Computed values

According to AM05, the Hf-V-Cd compound HfVCd [I4mm, No. 107] has a N(E) within ~0.2 eV of E_F of 0.992 states/eV per atom and a Fermi-surface average of v_F of 2.619 10⁵ m/s.